- (11-20) ScInAlN3 surface (P3m1), 7.8 Å thin film: DFT (PBEsol) average distance from each atom to its closest neighbor 2.065 Å, slab thickness between the outermost nuclei 6.540 Å, separation of the closest pair of atoms 1.896 Å
- (11-20) AlB2-type ThAl2 surface, 8.8 Å thin film: r2SCAN meta-GGA average distance from each atom to its closest neighbor 2.801 Å, slab thickness between the outermost nuclei 6.808 Å, separation of the closest pair of atoms 2.555 Å
- (100) Ga3As2P surface (I-4m2), 8.0 Å thin film: r2SCAN meta-GGA average distance from each atom to its closest neighbor 2.385 Å, slab thickness between the outermost nuclei 6.484 Å, separation of the closest pair of atoms 2.326 Å
- (11-20) InGaMgO4 surface (R3m), 8.5 Å thin film: DFT (PBE) average distance from each atom to its closest neighbor 1.976 Å, slab thickness between the outermost nuclei 6.968 Å, separation of the closest pair of atoms 1.870 Å
- CrO2, (100) film, about 9 Å thick, with Se for the outermost O: DFT (PBEsol) average distance from each atom to its closest neighbor 1.920 Å, vertical distance between the top and bottom atoms 9.989 Å, d_NN between a substituted site and the rest of the film 2.411 Å
- LaO (Fm-3m), (110) surface, 7.2 Å film: DFT (PBEsol) average distance from each atom to its closest neighbor 2.435 Å, slab thickness between the outermost nuclei 5.390 Å, separation of the closest pair of atoms 2.406 Å
- (111) MgCd3 surface (Pm-3m), 5.1 Å thin film: DFT (PBE) average distance from each atom to its closest neighbor 3.141 Å, slab thickness between the outermost nuclei 2.796 Å, separation of the closest pair of atoms 3.137 Å
- (10-10) LiAuSn2 surface (P-3m1), 3.8 Å thin film: DFT (PBEsol) average distance from each atom to its closest neighbor 2.657 Å, slab thickness between the outermost nuclei 1.572 Å, separation of the closest pair of atoms 2.655 Å
- (001) rock-salt TiN surface, 4.3 Å thin film: DFT (PBE) average distance from each atom to its closest neighbor 2.050 Å, slab thickness between the outermost nuclei 2.180 Å, separation of the closest pair of atoms 2.050 Å
- (110) Ti2GaAl surface (Pmmm), 6.9 Å thin film: DFT (PBE) average distance from each atom to its closest neighbor 2.768 Å, slab thickness between the outermost nuclei 4.853 Å, separation of the closest pair of atoms 2.736 Å
- Sb2Se2Te (R-3m), 2D sheet, 3L: PBE+D3(BJ) average distance from each atom to its closest neighbor 2.873 Å, vertical distance between the top and bottom atoms 26.27 Å, avg. interlayer spacing 9.568 Å
- (010) Ti2N2O surface (Cmc21), 12.1 Å thin film: DFT (PBE) average distance from each atom to its closest neighbor 1.833 Å, slab thickness between the outermost nuclei 11.83 Å, separation of the closest pair of atoms 1.762 Å
- (100) Mn2As surface (P4/nmm), 5.3 Å thin film: DFT (PBEsol) average distance from each atom to its closest neighbor 2.408 Å, slab thickness between the outermost nuclei 3.676 Å, separation of the closest pair of atoms 2.395 Å
- (110) chalcopyrite CuBS2 surface, 7.1 Å thin film: DFT (PBE) average distance from each atom to its closest neighbor 1.981 Å, slab thickness between the outermost nuclei 6.381 Å, separation of the closest pair of atoms 1.800 Å
- Co, slab cut parallel to the (110) plane, approx. thickness 9 Å, Fe instead of the outermost Co: DFT (PBEsol) average distance from each atom to its closest neighbor 2.406 Å, vertical distance between the top and bottom atoms 7.246 Å, d_NN between a substituted site and the rest of the film 2.391 Å
- (100) Pb3Se2Te surface (Immm), 6.7 Å thin film: DFT (PBE) average distance from each atom to its closest neighbor 3.031 Å, slab thickness between the outermost nuclei 4.604 Å, separation of the closest pair of atoms 2.979 Å